Relaxed structures from a DFT study of Cu on Ga's site at the As core of the Frank partial of vacancy type in GaAs (F-43m)

They can include metastable forms and reference structures, such as a clean host or a free molecule. Learned potentials proposed many of the starting structures, and made any amorphous part.

The defect in the dipole's cell (As308CuGa307, net moment 0.1 μB), relaxed in r2SCAN:
616
Lattice="21.3215 -21.2769 -1.8854 20.0624 21.2769 1.9412 0 0 16.0337" pbc="T T T"
Ga 10.277 -3.552 -0.06
Ga 26.289 -11.04 0.03
As 26.29 -8.582 0.035
Ga 28.538 -7.618 0.008
As 33.071 -7.454 0.033
Ga 7.869 -6.607 0.045
As 28.511 -5.209 0.024
Ga 24.008 -4.543 0.041
As 7.914 -4.15 0.036
Ga 30.556 -3.885 0.036
Ga 3.365 -2.95 0.034
As 24.103 -2.109 0.038
Ga 29.544 -1.699 0.038
Ga 26.368 -1.223 0.023
As 19.114 -18.346 0.094
Ga 21.506 -17.588 0.096
As 21.59 -15.122 0.076
Ga 23.951 -14.347 0.061
Ga 16.951 -14.104 0.079
As 23.972 -11.88 0.052
As 17.003 -11.638 0.072
Ga 19.35 -10.952 0.066
Ga 12.433 -10.4 0.078
As 19.378 -8.501 0.063
As 12.443 -7.946 0.088
Ga 21.701 -7.757 0.053
Ga 14.812 -7.386 0.057
Ga 35.276 -6.261 0.053
As 21.707 -5.31 0.052
As 14.838 -4.954 0.055
Ga 17.185 -4.328 0.064
As 35.283 -3.735 0.052
Ga 37.644 -2.852 0.058
As 17.24 -1.908 0.083
Ga 19.556 -1.172 0.064
Ga 12.624 -0.63 0.063
As 3.52 -0.47 0.053
As 37.714 -0.356 0.053
As 12.607 1.722 0.827
Ga 9.462 7.578 1.799
As 7.219 -0.622 1.937
As 7.358 6.2 1.95
As 14.092 7.652 1.923
As 9.532 10.037 1.879
Ga 11.684 11.333 1.914
Ga 27.461 -14.283 2.039
As 27.472 -11.781 2.047
Ga 29.686 -10.624 2.02
As 29.761 -8.16 2.035
Ga 25.15 -7.769 2.041
Ga 31.893 -6.789 2.042
As 25.149 -5.317 2.043
As 11.312 -4.469 2.049
Ga 27.408 -4.391 2.026
As 31.889 -4.275 2.041
As 4.515 -3.833 2.035
Ga 6.896 -3.095 2.038
Ga 34.059 -2.935 2.049
As 27.728 -1.96 2.03
Ga 22.995 -1.246 2.045
As 34.069 -0.307 2.043
Ga 4.88 0.282 2.038
Ga 31.879 0.991 2.032
As 22.988 1.181 2.043
Ga 25.297 1.955 2.031
As 4.994 2.803 2.013
As 32.16 3.475 2.023
Ga 7.406 3.616 1.98
Ga 34.546 4.029 2.026
As 25.302 4.363 2.022
As 18.534 4.524 2.04
Ga 27.65 4.93 2.02
Ga 20.823 5.306 2.024
As 34.655 6.517 2.015
As 27.725 7.364 2.006
As 20.846 7.744 1.993
Ga 30.107 7.868 2.009
Ga 23.161 8.486 1.997
Ga 16.336 8.584 1.962
As 30.124 10.325 2.001
As 23.189 10.927 1.983
As 16.308 11.026 1.95
Ga 25.53 11.615 1.989
Ga 18.613 11.868 1.965
As 25.568 14.058 1.98
As 18.639 14.323 1.957
Ga 20.981 15.108 1.968
As 21.051 17.565 1.962
As 22.692 -18.411 2.106
Ga 17.945 -17.495 2.096
As 25.125 -15.154 2.072
As 18.067 -15.015 2.083
Ga 20.431 -14.283 2.08
As 20.482 -11.818 2.07
As 13.547 -11.336 2.072
Ga 22.819 -11.051 2.058
Ga 15.901 -10.717 2.074
As 22.841 -8.591 2.054
As 15.92 -8.266 2.072
As 8.957 -7.56 2.053
Ga 18.269 -7.624 2.067
Ga 11.306 -6.947 2.06
As 18.291 -5.186 2.068
Ga 20.606 -4.454 2.058
Ga 13.719 -4.107 2.061
As 20.687 -2.017 2.058
As 13.691 -1.711 2.052
Ga 16.068 -1.076 2.072
Ga 38.961 0.45 2.055
As 16.253 1.316 2.09
Ga 18.519 2.094 2.06
Ga 13.972 5.255 2.115
As 11.546 4.755 2.522
As 12.73 1.501 3.363
As 10.849 6.885 3.669
Ga 12.897 8.277 3.904
As 12.893 10.711 3.925
As 15.15 14.249 3.945
Ga 26.274 -11.039 4.05
As 12.446 -7.934 4.04
Ga 28.512 -7.584 4.029
As 33.076 -7.47 4.045
As 28.498 -5.186 4.039
Ga 24.011 -4.545 4.048
Ga 30.555 -3.883 4.042
Ga 3.36 -2.957 4.026
Ga 29.544 -1.698 4.025
Ga 26.37 -1.228 4.045
As 3.503 -0.476 4.003
Ga 1.173 0.39 4.004
As 30.536 0.499 4.041
Ga 35.365 0.514 4.04
As 26.401 1.152 4.044
Ga 21.859 2.02 4.048
Ga 15.021 2.112 4.018
As 8.538 2.598 4.039
As 35.622 3.046 4.034
Ga 3.77 3.64 3.988
As 28.737 4.12 4.044
As 21.913 4.454 4.035
Ga 31.128 4.479 4.039
Ga 24.222 5.196 4.041
Ga 17.424 5.347 4.041
As 31.212 6.938 4.019
Ga 33.579 7.48 4.021
As 24.273 7.626 4.002
As 17.438 7.78 3.986
Ga 26.614 8.282 3.989
Ga 19.734 8.589 3.998
As 26.643 10.715 3.987
As 19.749 11.036 3.976
Ga 29.018 11.26 4.001
Ga 15.132 11.772 3.953
Ga 22.076 11.802 3.984
As 22.123 14.255 3.974
Ga 24.477 14.98 3.983
Ga 17.469 15.13 3.958
As 17.506 17.598 3.951
Ga 19.878 18.399 3.96
As 19.977 20.875 3.952
As 19.114 -18.347 4.105
Ga 21.505 -17.59 4.109
As 21.586 -15.124 4.089
Ga 23.944 -14.35 4.077
Ga 16.95 -14.11 4.084
As 23.963 -11.882 4.067
As 17.003 -11.643 4.076
Ga 19.35 -10.954 4.074
Ga 12.438 -10.388 4.06
As 26.28 -8.579 4.05
As 19.38 -8.503 4.069
Ga 21.703 -7.759 4.06
Ga 14.811 -7.367 4.081
Ga 7.86 -6.623 4.058
Ga 35.277 -6.264 4.059
As 21.711 -5.312 4.06
As 14.833 -4.93 4.085
Ga 17.184 -4.324 4.073
As 7.896 -4.157 4.053
As 35.282 -3.737 4.052
Ga 37.642 -2.851 4.065
As 24.105 -2.111 4.051
As 17.241 -1.904 4.059
Ga 19.556 -1.165 4.051
Ga 12.686 -0.787 4.117
As 37.713 -0.355 4.057
Ga 8.183 0.083 4.101
As 19.56 1.265 4.089
As 15.161 4.508 4.077
Ga 10.266 -3.638 4.165
Ga 10.999 3.088 4.228
As 10.331 -1.219 4.802
Ga 28.616 1.829 4.8
Ga 9.557 7.314 5.792
As 9.6 9.869 5.837
As 7.348 6.143 5.905
As 13.995 7.53 5.94
Ga 11.684 11.306 5.926
As 27.489 -11.807 6.04
Ga 29.715 -10.672 5.959
As 29.774 -8.192 6.005
Ga 31.891 -6.786 6.04
Ga 27.407 -4.382 6.046
As 31.89 -4.269 6.047
As 4.471 -3.85 6.042
As 27.746 -1.954 6.045
Ga 4.665 0.325 6.037
Ga 31.938 0.872 6.042
As 22.944 1.169 6.049
Ga 25.224 1.915 6.037
As 4.957 2.811 6.005
As 32.157 3.412 6.032
Ga 7.381 3.588 6.01
Ga 34.532 4.02 6.037
As 25.342 4.344 6.028
Ga 27.673 5.065 6.026
Ga 20.805 5.295 6.04
As 34.653 6.508 6.028
As 27.711 7.461 6.013
As 20.857 7.736 5.998
Ga 30.11 7.887 6.017
Ga 16.251 8.518 5.981
Ga 23.169 8.486 6.004
As 30.132 10.339 6.007
As 23.19 10.925 5.99
As 16.284 10.981 5.963
Ga 25.534 11.592 5.998
Ga 18.593 11.846 5.976
As 25.564 14.042 5.99
As 18.629 14.307 5.965
Ga 20.972 15.098 5.973
As 21.046 17.558 5.966
As 22.699 -18.411 6.12
Ga 17.943 -17.494 6.105
As 25.141 -15.155 6.081
As 18.064 -15.013 6.093
Ga 20.426 -14.283 6.09
Ga 27.499 -14.317 6.052
As 20.479 -11.817 6.08
As 13.538 -11.316 6.077
Ga 22.814 -11.048 6.07
Ga 15.9 -10.731 6.079
As 22.839 -8.588 6.066
As 15.923 -8.285 6.073
Ga 25.145 -7.762 6.053
As 8.973 -7.571 6.06
Ga 18.268 -7.629 6.074
Ga 11.358 -7.089 6.074
As 25.149 -5.311 6.055
As 18.289 -5.193 6.073
As 11.408 -4.664 6.074
Ga 20.603 -4.461 6.063
Ga 13.741 -4.008 6.093
Ga 6.841 -3.167 6.062
Ga 34.074 -2.95 6.056
As 20.661 -2.026 6.063
As 13.848 -1.563 6.124
Ga 22.973 -1.257 6.052
Ga 16.197 -1.032 6.079
As 6.924 -0.64 6.095
As 34.129 -0.336 6.052
Ga 38.964 0.449 6.065
As 16.049 1.372 6.125
Ga 18.382 2.11 6.076
As 18.503 4.536 6.066
Ga 13.894 5.079 6.066
As 12.082 3.466 6.359
As 10.377 -1.193 7.333
Ga 28.615 1.831 7.274
As 10.708 6.855 7.853
Ga 12.827 8.197 7.938
As 12.875 10.663 7.936
Ga 26.288 -11.041 8.045
Ga 28.537 -7.618 8.022
As 28.511 -5.208 8.04
As 7.915 -4.171 8.05
Ga 10.279 -3.622 7.978
Ga 26.367 -1.222 8.037
Ga 8.328 0.193 7.973
Ga 1.165 0.392 8.043
As 30.534 0.499 8.04
As 26.4 1.157 8.033
As 19.566 1.259 8.049
As 35.622 3.043 8.042
Ga 3.781 3.643 8.011
As 28.737 4.125 8.013
As 21.921 4.452 8.038
Ga 31.128 4.481 8.02
Ga 24.226 5.194 8.014
As 31.213 6.939 8.019
Ga 33.575 7.495 8.025
As 24.27 7.623 8.013
As 17.448 7.78 7.982
Ga 26.611 8.277 8.034
Ga 19.742 8.586 7.992
As 26.64 10.708 8.013
As 19.75 11.032 7.982
Ga 29.012 11.253 8.011
Ga 15.111 11.757 7.958
Ga 22.075 11.796 7.991
As 15.143 14.243 7.953
As 22.113 14.248 7.982
Ga 24.464 14.962 7.988
Ga 17.465 15.128 7.965
As 17.506 17.598 7.959
Ga 19.882 18.401 7.967
As 19.994 20.878 7.963
As 19.113 -18.346 8.113
Ga 21.505 -17.587 8.118
As 21.589 -15.123 8.094
Ga 23.948 -14.347 8.083
Ga 16.951 -14.104 8.096
As 23.971 -11.881 8.07
As 17.003 -11.638 8.088
Ga 19.349 -10.952 8.084
Ga 12.432 -10.403 8.093
As 26.29 -8.583 8.05
As 19.379 -8.501 8.079
As 12.447 -7.951 8.102
Ga 21.701 -7.757 8.069
As 33.071 -7.456 8.05
Ga 14.815 -7.39 8.072
Ga 7.868 -6.637 8.061
Ga 35.276 -6.262 8.07
As 21.708 -5.31 8.068
As 14.846 -4.959 8.07
Ga 24.007 -4.542 8.057
Ga 17.191 -4.327 8.079
Ga 30.556 -3.885 8.051
As 35.282 -3.736 8.069
Ga 3.36 -2.958 8.05
Ga 37.643 -2.852 8.075
As 24.103 -2.109 8.054
As 17.245 -1.907 8.097
Ga 29.543 -1.699 8.057
Ga 19.559 -1.172 8.079
Ga 12.693 -0.601 8.098
As 3.496 -0.474 8.07
As 37.713 -0.357 8.071
Ga 35.365 0.512 8.066
Ga 21.863 2.018 8.053
As 8.581 2.815 8.053
As 15.107 4.521 8.112
Ga 17.383 5.35 8.076
Ga 14.952 2.115 8.227
Ga 10.711 4.334 8.168
As 12.599 1.732 8.881
Ga 9.473 7.563 9.812
As 14.094 7.656 9.942
As 9.535 10.025 9.895
Ga 11.685 11.329 9.931
Ga 29.684 -10.623 10.031
As 29.76 -8.159 10.048
Ga 27.408 -4.39 10.042
As 27.727 -1.959 10.047
Ga 4.823 0.304 10.049
Ga 31.878 0.992 10.049
Ga 25.296 1.955 10.047
As 4.979 2.81 10.036
As 32.159 3.475 10.04
Ga 34.546 4.03 10.043
As 25.301 4.362 10.039
Ga 27.648 4.929 10.037
Ga 20.823 5.306 10.041
As 7.363 6.18 9.962
As 34.654 6.517 10.031
As 27.726 7.362 10.022
As 20.846 7.744 10.01
Ga 30.106 7.866 10.025
Ga 23.16 8.484 10.014
Ga 16.339 8.585 9.98
As 30.126 10.321 10.016
As 23.189 10.925 10
As 16.309 11.026 9.968
Ga 25.529 11.609 10.006
Ga 18.614 11.868 9.982
As 25.565 14.053 9.996
As 18.639 14.323 9.974
Ga 20.981 15.106 9.985
As 21.048 17.564 9.978
As 22.695 -18.413 10.127
Ga 17.945 -17.495 10.115
As 25.127 -15.157 10.091
As 18.067 -15.015 10.101
Ga 20.43 -14.284 10.099
Ga 27.464 -14.288 10.056
As 20.481 -11.818 10.087
As 27.473 -11.784 10.058
As 13.548 -11.337 10.088
Ga 22.818 -11.05 10.076
Ga 15.902 -10.718 10.091
As 22.841 -8.591 10.071
As 15.923 -8.268 10.089
Ga 25.149 -7.768 10.056
As 8.96 -7.568 10.072
Ga 18.27 -7.624 10.083
Ga 11.311 -6.964 10.076
Ga 31.892 -6.788 10.057
As 25.149 -5.317 10.058
As 18.294 -5.186 10.085
As 11.326 -4.487 10.078
Ga 20.608 -4.454 10.074
As 31.888 -4.273 10.058
Ga 13.731 -4.117 10.076
As 4.51 -3.836 10.052
Ga 6.902 -3.166 10.057
Ga 34.059 -2.934 10.066
As 20.689 -2.018 10.074
As 13.71 -1.722 10.075
Ga 22.996 -1.247 10.061
Ga 16.082 -1.077 10.09
As 7.178 -0.655 10.055
As 34.068 -0.306 10.061
Ga 38.958 0.451 10.075
As 22.989 1.18 10.059
As 16.256 1.317 10.104
Ga 18.521 2.094 10.075
Ga 7.389 3.594 10.058
As 18.535 4.524 10.058
Ga 13.988 5.261 10.139
As 11.567 4.742 10.561
As 12.748 1.491 11.4
As 10.85 6.88 11.691
Ga 12.897 8.277 11.923
As 12.893 10.712 11.943
Ga 28.512 -7.583 12.044
Ga 29.541 -1.697 12.038
As 3.517 -0.479 12.033
Ga 1.18 0.39 12.024
Ga 15.039 2.114 12.039
Ga 3.776 3.636 12.033
As 31.213 6.938 12.036
Ga 33.579 7.48 12.038
As 24.273 7.624 12.018
As 17.44 7.781 12.004
Ga 26.613 8.28 12.004
Ga 19.736 8.589 12.015
As 26.643 10.712 12.004
As 19.75 11.036 11.993
Ga 29.019 11.254 12.017
Ga 15.133 11.773 11.97
Ga 22.077 11.801 12.001
As 15.15 14.25 11.962
As 22.123 14.255 11.992
Ga 24.478 14.972 12.003
Ga 17.47 15.13 11.975
As 17.505 17.598 11.968
Ga 19.877 18.398 11.978
As 19.974 20.875 11.975
As 19.115 -18.346 12.122
Ga 21.508 -17.592 12.13
As 21.588 -15.125 12.106
Ga 23.947 -14.351 12.098
Ga 16.95 -14.109 12.102
As 23.964 -11.883 12.083
As 17.003 -11.643 12.093
Ga 19.35 -10.953 12.091
Ga 26.275 -11.039 12.064
Ga 12.439 -10.391 12.076
As 26.28 -8.579 12.064
As 19.38 -8.502 12.087
As 12.447 -7.939 12.06
Ga 21.704 -7.758 12.076
As 33.076 -7.466 12.061
Ga 14.812 -7.371 12.098
Ga 7.863 -6.63 12.077
Ga 35.278 -6.263 12.076
As 21.711 -5.312 12.077
As 28.497 -5.184 12.055
As 14.837 -4.935 12.105
Ga 24.012 -4.545 12.065
Ga 17.186 -4.325 12.089
As 7.902 -4.167 12.085
Ga 30.554 -3.882 12.059
As 35.282 -3.736 12.068
Ga 3.364 -2.96 12.053
Ga 37.643 -2.851 12.083
As 24.104 -2.111 12.068
As 17.245 -1.906 12.078
Ga 19.559 -1.167 12.068
Ga 26.369 -1.227 12.062
Ga 12.694 -0.808 12.131
As 37.712 -0.355 12.076
As 30.536 0.498 12.058
Ga 35.364 0.514 12.058
As 26.4 1.153 12.061
As 19.563 1.264 12.104
Ga 21.861 2.02 12.064
As 8.556 2.593 12.087
As 35.622 3.046 12.052
As 28.737 4.119 12.06
As 15.167 4.509 12.102
As 21.914 4.454 12.052
Ga 31.127 4.48 12.056
Ga 24.221 5.195 12.058
Ga 17.429 5.348 12.061
Ga 10.271 -3.643 12.181
Ga 8.237 0.076 12.211
Ga 11.02 3.068 12.265
As 10.361 -1.243 12.818
Ga 28.615 1.829 12.817
Ga 9.547 7.33 13.811
As 7.349 6.15 13.92
As 9.598 9.882 13.852
Ga 11.683 11.311 13.943
Ga 29.712 -10.665 13.976
As 29.773 -8.185 14.021
As 4.987 2.801 14.031
As 32.157 3.412 14.049
As 25.342 4.344 14.044
Ga 27.674 5.065 14.042
As 34.652 6.509 14.045
As 13.997 7.535 13.96
As 27.711 7.461 14.03
As 20.858 7.736 14.016
Ga 30.11 7.887 14.033
Ga 16.253 8.522 13.998
Ga 23.17 8.485 14.02
As 30.133 10.339 14.026
As 23.19 10.924 14.008
As 16.285 10.984 13.98
Ga 25.534 11.591 14.014
Ga 18.594 11.847 13.993
As 25.564 14.04 14.01
As 18.63 14.308 13.982
Ga 20.974 15.099 13.992
As 21.048 17.559 13.982
As 22.706 -18.412 14.137
Ga 17.943 -17.494 14.122
As 25.147 -15.16 14.096
As 18.064 -15.013 14.11
Ga 20.427 -14.283 14.106
Ga 27.501 -14.308 14.068
As 20.48 -11.817 14.097
As 27.488 -11.799 14.055
As 13.537 -11.316 14.096
Ga 22.815 -11.048 14.086
Ga 15.9 -10.73 14.097
As 22.839 -8.588 14.082
As 15.922 -8.285 14.093
Ga 25.147 -7.763 14.069
As 8.971 -7.568 14.083
Ga 18.267 -7.629 14.091
Ga 11.357 -7.086 14.09
Ga 31.89 -6.784 14.056
As 25.149 -5.312 14.072
As 18.287 -5.193 14.092
As 11.403 -4.666 14.097
Ga 20.602 -4.461 14.081
Ga 27.407 -4.383 14.063
As 31.889 -4.267 14.064
Ga 13.734 -4.009 14.106
As 4.479 -3.85 14.062
Ga 6.843 -3.124 14.077
Ga 34.075 -2.949 14.074
As 20.66 -2.026 14.081
As 27.745 -1.955 14.063
As 13.847 -1.568 14.143
Ga 22.973 -1.258 14.069
Ga 16.194 -1.038 14.097
As 34.129 -0.336 14.069
Ga 4.739 0.301 14.061
Ga 38.969 0.449 14.082
Ga 31.937 0.872 14.059
As 22.944 1.169 14.066
As 16.058 1.367 14.143
Ga 25.224 1.914 14.055
Ga 18.387 2.108 14.091
Ga 7.421 3.596 14.088
Ga 34.532 4.02 14.054
As 18.507 4.535 14.085
Ga 13.894 5.086 14.087
Ga 20.807 5.295 14.057
As 6.994 -0.638 14.19
As 12.052 3.522 14.406
Ga 28.616 1.831 15.291
As 10.298 -1.139 15.354
As 10.699 6.878 15.87
Cu 8.372 0.235 15.988
Ga 3.795 3.631 16.028
As 28.736 4.126 16.03
Ga 31.128 4.481 16.037
Ga 24.227 5.195 16.031
As 31.212 6.94 16.037
Ga 33.576 7.495 16.043
As 24.271 7.624 16.03
As 17.448 7.78 15.999
Ga 12.824 8.203 15.956
Ga 19.742 8.586 16.009
As 12.874 10.667 15.953
As 26.639 10.71 16.031
As 19.75 11.032 15.999
Ga 29.013 11.257 16.029
Ga 15.111 11.759 15.975
Ga 22.075 11.797 16.008
As 15.144 14.245 15.97
As 22.114 14.248 16
Ga 24.464 14.967 16.008
Ga 17.466 15.129 15.983
As 17.508 17.6 15.975
Ga 19.886 18.402 15.986
As 20.002 20.878 15.981
Ga 1.187 0.39 16.058
As 30.533 0.499 16.057
Ga 35.366 0.512 16.082
As 26.401 1.157 16.05
As 19.565 1.259 16.068
Ga 21.863 2.018 16.071
As 8.627 2.763 16.087
As 35.622 3.043 16.059
As 15.108 4.514 16.13
As 21.922 4.452 16.056
Ga 17.381 5.35 16.092
Ga 26.612 8.279 16.05
Ga 14.954 2.106 16.241
Ga 10.6 4.368 16.174
